First-principles data

- cubic Al₂La (Fd3̄m, #227), complex formed by interstitial N and a La monovacancy: r2SCAN + defect scattering theory (remark: not checked against measurements) residual resistivity per atomic percent in the dilute limit 54.8 μΩ cm per at.%
- HfZrO₄ (Pc, #7), complex formed by Hf-site Y and interstitial H, polar orthorhombic phase, Hf and Zr in alternate (001) planes, charge 0, atom: O with 1 H at 0.98 Å, 1 Hf at 2.13 Å, 1 Zr at 2.31 Å and 1 Y at 2.34 Å, 1.0 Å from the defect: HSE06 ΔSCF on r2SCAN geometries (remark: such values missed their lab check) O 1s BE shift referenced to the same crystallographic site in the pristine host 2.31 eV, O 1s XPS chemical shift vs. the mean of all oxygen sites in the defect-free crystal 2.07 eV
- amorphous phase of In-Ga-Zn-O with 2:1:3 cation stoichiometry, O atom (neighbours Zn at 1.92 Å (which has 4 O), Zn at 2.02 Å (4 O), In at 2.16 Å (5 O), Zn at 2.16 Å (4 O); 2.25 Å from the defect) at an O vacancy (charge 0; the missing O was bonded to 3 In and 1 Zn; nearest metals In at 1.9 Å, Zn at 2.3 Å, In at 2.4 Å, In at 2.5 Å and Zn at 2.8 Å): LAK with a full core hole on r2SCAN geometries (remark: such values missed their lab check; a learned potential made the glass; it may ionize in a larger cell) chemical shift of the O K absorption edge onset vs. the same atom with the defect absent -0.13 eV, O K-edge absorption centroid shift relative to the same atom without the defect -0.46 eV
- HCl* → Cl* + H* on mixed Al/Co-terminated CoAl(110), Cl-precovered at 7.7 per nm², periodic surface cell of 0.91 square nanometres: rev-vdW-DF2 (remark: this method missed its lab check on clean surfaces' barriers; the saddle is mainly another motion than the bond's breaking) barrier height from the adsorbed reactant to the transition state 0.31 eV, E_TS − E(separately adsorbed products) 1.50 eV